DFT results

Q: What does r²SCAN give for VGaO2 (No. 166)?
A: The bulk modulus is 123 GPa.

Q: What does r²SCAN give for TiSi39C40 (No. 8)?
A: The bulk modulus is 225 GPa.